Computed values

HSE06 on r2SCAN geometries gives an O atom (bonded to 3 In and 1 Zn; 3.62 Å from the defect) at an O vacancy holding two H (charge 0; as two H on metals; the missing O was bonded to 4 In; nearest metals In at 1.7 Å, In at 2.4 Å, In at 2.4 Å, In at 2.8 Å and Zn at 3.7 Å) in amorphous indium zinc oxide with an atomic In:Zn ratio of 2:1 (remark: such values missed their lab check; a learned potential made the glass; includes a lasting rearrangement of the glass) an oxygen-17 quadrupolar coupling C_Q of -2.04 MHz.
HSE06 on r2SCAN geometries predicts that an O atom (bonded to 3 In and 1 Ga; 3.33 Å from the defect) at an O vacancy with one H 3.3 Å away (charge -1; as H on metal; the missing O was bonded to 2 Ga and 1 Zn; the metals nearest to the vacant site are Ga at 1.6 Å, In at 2.0 Å, Ga at 2.2 Å, Zn at 3.3 Å and In at 3.7 Å) in amorphous In-Ga-Zn-O (In:Ga:Zn = 10:1:1) (remark: such values missed their lab check; a learned potential made the glass; it may ionize in a larger cell; metals trap two of the electrons, and in HSE06 such forms are almost never as stable as charge +1; includes a lasting rearrangement of the glass) has an oxygen-17 quadrupolar coupling C_Q of -2.21 MHz.